DFT results

1. Pd6CuTe (C2/m): r²SCAN ε2^inter(3 eV) 11, ε2^inter(5 eV) 5.7